Simulation summary

Compound; Case; Theory; d(B–O) at the TS (bond formed) [Å]; d(Cl–Al) at the TS (bond formed) [Å]; d(B–Cl) at the TS (bond cleaved) [Å]; Lower limit of the transition-state imaginary frequency [1/cm]
bare α-Al2O3(0001); reaction BCl3 → BCl2* + Cl* (dissociative adsorption), 1.37 nm² cell; r2SCAN+rVV10; 1.36; 2.19; 2.45; 123